At the GGA-PBE level, Ba2ZrTiO6 (space group P4mm) (at 6 gigapascals) (remark: doubtful: it includes the strain energy of another functional's geometry) shows an enthalpy relative to the Pmm2 structure of -8.15 meV/atom.